Calculated properties

[PBEsol] rock-salt MgSe in Fm-3m, uniaxial strain ∥ [111]: -0.75% (remark: without LO-TO splitting): highest-frequency Γ mode without LO–TO splitting = 193 cm^-1
[MACE-MPA-0 (machine-learned potential)] tetragonal NaGaVO4 in I-4: compression modulus = 43 GPa
[PBEsol] monoclinic Ba4Tl3InSb4 in Cm (remark: doubtful): static dielectric constant = 19
[WC] tetragonal Rb4SSe in P4/mmm, -0.5% isotropic strain within the (001) plane: lowest Γ-point phonon frequency excluding acoustic modes (imaginary reported as negative) = 48.02 cm^-1
[MACE-MPA-0+D3(BJ) (machine-learned potential)] tetragonal Cu2Bi2O2SSe in P4mm, uniaxial strain ∥ [001]: +1.2%: volume per atom = 16 Å^3/atom
[PBEsol] tetragonal Zr4C5 in I4/m (remark: without LO-TO splitting): highest-frequency Γ mode without LO–TO splitting = 560 cm^-1
[r²SCAN] body-centered cubic W, +1% strain along the [111] axis, no transverse cell relaxation: resistivity ρ at 300 K = 5 uOhm cm [observed: unstrained W (Im-3m): resistivity = 5.5 μΩ cm (bulk value)]
[MS-PBEl] tetragonal ScPt2Zn in P4/mmm: volume per atom = 16 Å^3/atom
[r²SCAN] orthorhombic SrCaRh2Sn2 in Imma: mass per unit volume = 6.423 g/cm3, average nearest-neighbor distance = 2.845 Å, length of lattice vector a = 6.362 Å, b = 6.363 Å, length of lattice vector c = 14.58 Å, average distance between Sr and its 8 nearest neighbours = 3.283 Å
[WC] cubic CaGa2O4 in Fd-3m: direction-averaged hole mass mh (harmonic mean) = 3.534 mₑ
[PET-OMAD-S (machine-learned potential)] tetragonal MgO in P42/mnm, uniaxial strain ∥ [110]: -0.5%: average κL at 300 K = 65.07 W/(m K), 300 K lattice thermal conductivity (LTC) transverse to the c axis = 58.28 W/(m K), c-axis phonon thermal conductivity κph at T = 300 K = 78.63 W/(m K), orientation-averaged phonon thermal conductivity at 300 K for isotopically pure material = 70.22 W/(m K) [observed: unstrained MgO (Fm-3m): thermal conductivity = 37 W/(m K) (ceramic, 300 K); unstrained MgO (cubic, Fm-3m): thermal conductivity = 36 W/(m K)]
[PET-OMat-S (machine-learned potential)] cubic TiPd7 in Fm-3m, -1.5% isotropic strain within the (001) plane: lowest Γ-point phonon frequency excluding acoustic modes (imaginary reported as negative) = 15.72 cm^-1
[HSE06] orthorhombic Ru2Cu2Zn3Cd in Fmmm, +2% isotropic strain within the (001) plane: calculated band gap = 0.0 eV
[GLLB-SC] rhombohedral MgHfN2 in R-3m, pressurized to 10 GPa: calculated band gap = 2.6 eV
[MACE-MPA-0+D3(BJ) (machine-learned potential)] monoclinic N2S3O in Cc, pressurized to 2 GPa (remark: doubtful: it relaxed to a cell whose proportions differ from the given one's by over 8%): lowest Γ-point phonon frequency excluding acoustic modes (imaginary reported as negative) = 23.23 cm^-1
[r2SCAN+SOC] tetragonal TaTiZnGa in I-4m2: ΔEf = -0.3 eV atom⁻¹